* Si-centred dangling bond with C₃ back-bonds near the nitrogen-incorporated SiO2/4H-SiC polar-face interfaces, 0.7 Å into the 4H-SiC from interface 1, the Si face, (0001), of 4H-SiC against nitrided SiO2, total charge 0, reaction: Si• + H2 → Si-H + H: r2SCAN+rVV10 (remark: one path at one site in one model; the end was held apart, and is no minimum; the same calculation in HSE06 missed its lab check) EFS − E(DB⁰) − E(H2, gas) 0.64 eV
* Si(001)/SiO2 interface, Si dangling bond (backed by three Si, a model of the Pb1 centre) near the interface, 0.6 Å into the Si from interface 2, total charge 0, reaction: Si• + H2 → Si-H + H: r2SCAN (remark: one path at one site in one model; the end is hardly a minimum; the products have a lower arrangement; the same calculation in HSE06 missed its lab check) EFS − E(DB⁰) − E(H2, gas) 1.12 eV
* Ga3≡N• dangling bond near the Si3N4/GaN(1-100) interface, 1.0 Å into the GaN from interface 2, total charge 0, reaction: N• + H2 → N-H + H: RPBE (remark: one path at one site in one model; not checked against measurements) EFS − E(DB⁰) − E(H2, gas) 0.54 eV, energy of the separated products relative to the separated reactants 0.26 eV